MnRe3Al2 [Amm2, No. 38] by DFT (PBEsol) (remark: doubtful: it relaxed to a cell whose proportions differ from the given one's by over 8%) => volume 13 Å3/atom
Ca5Mg4Y [P4/mmm, No. 123] by DFT (r2SCAN) => volume 33 Å3/atom
Zr2VCo3 [P63/mmc, No. 194] by DFT (r2SCAN) => volume 14 Å3/atom
Zr3Rh2PdAl3 [P-62m, No. 189] by DFT (r2SCAN) => volume 17 Å3/atom
Zr4TaNb4V3N4 [I4mm] by DFT (PBEsol) => volume 14 Å3/atom
Zn3HgS3Se [Amm2, No. 38] by hybrid DFT (HSE06) => volume 22 Å3/atom
Mg2Cd2S3Se [Pmmm, No. 47] by SOGGA11 => volume 20 Å3/atom
TiAl12 [Im-3, No. 204] by DFT (LDA) => volume 16 Å3/atom
Cu3AgZn2Ge2Se8 [C2, No. 5] by DFT (r2SCAN) => volume 23 Å3/atom
CdHg2Se2Te [Cmc21] by Stillinger-Weber (force field) => volume 30 Å3/atom
HfTeSCl2 [Cm, No. 8] by r²SCAN+D3(BJ) => volume 25 Å3/atom
FeCo2Ni2 [R-3m, No. 166] by DFT (r2SCAN) => volume 11 Å3/atom
zirconium diselenide (ZrSe2) [Fd-3m, No. 227] by DFT (r2SCAN) => volume 27 Å3/atom
PtCo3Ge4 [Pm] by DFT (r2SCAN) => volume 14 Å3/atom
CrCo7Rh [Imm2, No. 44] by DFT (PBEsol) (remark: doubtful) => volume 11 Å3/atom
zirconium trisulfide (ZrS3) [P21/m, No. 11] by r²SCAN+D3(BJ) => volume 21 Å3/atom
WCo2Pt [Cmcm, No. 63] by DFT (PBEsol) => volume 12 Å3/atom
Sc4Au3Sn [R-3m, No. 166] by DFT (PBEsol) => volume 20 Å3/atom
W2ReMo2S6Se4 [Cm, No. 8] by rev-vdW-DF2 => volume 19 Å3/atom
Zr4S5SeTe2 [Pm, No. 6] by r²SCAN+D3(BJ) => volume 26 Å3/atom
Nb6Si3S3TeSe2 [P31m] by r²SCAN+D3(BJ) => volume 20 Å3/atom
Al5AsTe4 [Immm, No. 71] by DFT (PBEsol) => volume 23 Å3/atom
Fe2P-type Pt2Ge [P-62m] by DFT (PBEsol) => volume 15 Å3/atom
BaSrPdAg3Ga4 [I212121] by DFT (r2SCAN) => volume 22 Å3/atom